With HISS, we obtain for a (100)-oriented surface of Rb2AgVSe4 in Fddd, no. 70 (d_slab = 5.9 Å) an ionization potential of 4.33 eV.